Simulation summary

We ran hybrid DFT (HSE06) on RhPtFeGe [F-43m, #216] (remark: doubtful: the run may have ended in a false, metastable or unconverged electronic or spin state) and found that its softest optical mode frequency at q = 0 (negative if unstable) is -239.5 cm^-1.

When IrLaH<sub>6</sub> [R-3m, #166] is calculated with vdW-DF-cx, the softest optical mode frequency at q = 0 (negative if unstable) is 85.86 cm^-1.

When Al<sub>3</sub>As<sub>2</sub>Sb [Cmc2<sub>1</sub>, #36] is calculated with DFT (r2SCAN), the softest optical mode frequency at q = 0 (negative if unstable) is 52.58 cm^-1, the average lattice thermal conductivity at 300 K is 36.35 W/(m·K) and the mean phonon thermal conductivity κ<sub>ph</sub> at 300 K, excluding phonon-isotope scattering is 36.95 W/(m·K).

We ran DFT (r2SCAN) on YLa<sub>2</sub>Sc [P4/mmm, #123] and found that its softest optical mode frequency at q = 0 (negative if unstable) is -30.67 cm^-1.

We ran DFT (r2SCAN) on Cu<sub>2</sub>Au<sub>2</sub>Ba<sub>3</sub>As<sub>4</sub> [P-3m1, #164] and found that its softest optical mode frequency at q = 0 (negative if unstable) is 18.37 cm^-1.

We ran DFT (PBEsol) on Ru<sub>3</sub>Si<sub>2</sub> [P-3m1, #164] and found that its softest optical mode frequency at q = 0 (negative if unstable) is 111.2 cm^-1, its phonon-limited in-plane resistivity ρ<sub>ab</sub> at 300 K is 22.09 uOhm cm, its ρ<sub>c</sub> (phonon-limited, 300 K) is 30.40 uOhm cm, its λ<sub>e</sub>-ph is 0.841 and its conduction-electron mean free path at 300 K is 2.696 nm.

When In4AlAs5 [I-4m2] is calculated with MACE-MPA-0+D3(BJ) (machine-learned potential), the softest optical mode frequency at q = 0 (negative if unstable) is 45.53 cm^-1.

When CdAg<sub>2</sub>GeSeTe<sub>3</sub> [Cm, #8] (under uniaxial strain of +1% in the [100] direction) is calculated with MACE-MPA-0 (machine-learned potential), the softest optical mode frequency at q = 0 (negative if unstable) is 31.70 cm^-1.

We ran DFT (r2SCAN) on LaKSe<sub>2</sub> [P-3m1, #164] and found that its softest optical mode frequency at q = 0 (negative if unstable) is 70.71 cm^-1, its average lattice thermal conductivity at 300 K is 3.076 W/(m·K), its lattice thermal conductivity κ<sub>⊥</sub> (normal to c) at 300 K is 3.973 W/(m·K), its lattice thermal conductivity parallel to c (300 K) is 1.284 W/(m·K) and its mean phonon thermal conductivity κ<sub>ph</sub> at 300 K, excluding phonon-isotope scattering is 3.115 W/(m·K).

We ran SevenNet-l3i5 (machine-learned potential) on Zr<sub>2</sub>Lu<sub>2</sub>Se<sub>7</sub> [Fd-3m, #227] and found that its softest optical mode frequency at q = 0 (negative if unstable) is -40.18 cm^-1.

We ran MACE-MPA-0 (machine-learned potential) on Co<sub>2</sub>WTa<sub>3</sub> [Fmm2, #42] (+1.5% equibiaxial strain in (001)) and found that its softest optical mode frequency at q = 0 (negative if unstable) is 75.48 cm^-1.

When PbRb<sub>2</sub>Cl<sub>6</sub> [P-3m1, #164] (lattice fixed to that of Cs<sub>2</sub>PbCl<sub>6</sub>) is calculated with DFT (PBEsol), the softest optical mode frequency at q = 0 (negative if unstable) is -25.08 cm^-1.

When Hf2RhCu3 [P4mm] is calculated with DFT (r2SCAN), the softest optical mode frequency at q = 0 (negative if unstable) is 75.29 cm^-1.

We ran PET-MAD-S 1.6+D3(BJ) (machine-learned potential) on HfSnO4 [Cmmm] (at 7.5 GPa) and found that its softest optical mode frequency at q = 0 (negative if unstable) is 85.32 cm^-1, its average lattice thermal conductivity at 300 K is 30.64 W/(m·K) and its mean phonon thermal conductivity κ<sub>ph</sub> at 300 K, excluding phonon-isotope scattering is 31.19 W/(m·K).

We ran DFT (r2SCAN) on stannite-type HgCu<sub>2</sub>GeS<sub>4</sub> (-1% equibiaxial strain in (110)) and found that its softest optical mode frequency at q = 0 (negative if unstable) is 41.46 cm^-1.

When RbMgCuSe2 [Cmme] is calculated with DFT (PBEsol), the softest optical mode frequency at q = 0 (negative if unstable) is -52.92 cm^-1, the mean high-frequency relative permittivity is 5.070 and the isotropically averaged refractive index n(λ → ∞) is 2.252.